We ran PBEsol on HSE06 geometries on interstitial O in hexagonal La2O3 (P-3m1) (charge +1, spin 1/2, about Ci symmetry, nucleus: La with 7 O at 2.36 to 2.73 Å, 4.73 Å from the atom with the most spin, mean of 2 alike) (remark: this charge is never the stable one; the isotropic part lacks core polarization) and found that its A<sub>iso</sub>(¹³⁹La) is 0.73 MHz and its anisotropic ¹³⁹La hyperfine coupling constant b (A∥ = a + 2b) is 2.27 MHz.